First-principles data

When gaseous Mo(CO) (name: carbonylmolybdenum) is calculated with B2GP-PLYP-D3(BJ)//ωB97X-D3(BJ) (remark: not checked against measurements; not a one-electron transition, so may not be a spectrum's first strong band), the vertical EA is 0.76 eV.

When gaseous S2Cl2 (name: disulfur dichloride) is calculated with B2GP-PLYP-D3(BJ)//ωB97X-D3(BJ) (remark: not checked against measurements), the vertical EA is 0.49 eV and the negative-ion vertical detachment energy is 3.53 eV.